Calculations on Pca2₁ HfO2 with 12.5% Gd on cation sites and 6.25% F on anion sites (σ = 0, single SQS configuration, Hf28Gd4O60F4) with LDA (remark: not checked against measurements) yield a mean optical dielectric constant of 4.95.

Calculations on cation-codoped polar orthorhombic ZrO2 containing La (9.38% of cation sites) and V (9.38% of cation sites) (σ = 0, single SQS configuration, Zr26La3V3O64) with r²SCAN (remark: not checked against measurements; the polar phase is strongly distorted) yield a mean optical dielectric constant of 5.12.

Calculations on polar orthorhombic (Pca21) HfO2 with Y on 12.5% of the cation sites and compensating vacancies on 3.12% of the O sites, with the dopants filling adjacent cation planes in turn, normal to the polar phase's b axis (fully relaxed Hf28Y4O62 supercell) with r2SCAN+rVV10 (remark: not checked against measurements) yield a mean optical dielectric constant of 4.60.

Calculations on Ce-doped monoclinic ZrO2 (P21/c, 12.5% of cation sites) with the dopants successively filling adjacent cation planes perpendicular to the a axis of the polar phase (fully relaxed Zr28Ce4O64 supercell) with PBEsol (remark: not checked against measurements) yield a mean optical dielectric constant of 5.58.